Calculated properties

PET-OMat-S (machine-learned potential) predicts that VRhCoIr in Pmmm (+0.8% biaxial strain in the (001) plane) has a cell volume per atom of 13.1 A^3/atom.

vdW-DF-cx predicts that Ag₃BiSe₄ in I-42m (+1.2% biaxial strain in the (001) plane) has a cell volume per atom of 28.1 A^3/atom.

rev-vdW-DF2 gives Ti₃Sn in Pm-3m (-2.4% biaxial strain in the (110) plane) a cell volume per atom of 17.1 A^3/atom.

DFT-PBEsol gives Ga₃Al₄As₆Sb in Imm2 a cell volume per atom of 23.7 A^3/atom.